| Crystal | System | Functional | Remark | Large-signal out-of-plane permittivity over ±1 MV/cm | out-of-plane induced polarization at 1 MV/cm (stiffer sense) [μC/cm2] | out-of-plane energy storage density at 1 MV/cm (stiffer polarity) [J/cm³] |
|---|---|---|---|---|---|---|
| rutile TiO2 with 2 Al for Ti and 1 O vacancy in 16 formula units | lowest arrangement found, (001) film at +1% biaxial strain, space group Cm, the ideal rutile cell's axes a ≤ b, single domain at 0 K and fixed strain | r2SCAN+rVV10 with PBEsol's Born charges and ε∞ | this method missed its lab check; the rutile cell can't hold a distortion that may lower it; functionals disagree on whether it's polar; seems to include a switch that may be irreversible; the cell is polar, so this may be a frozen ferroelectric's response; undoped rutile TiO2 comes out much too soft | 238 | 16.57 | 5.97 |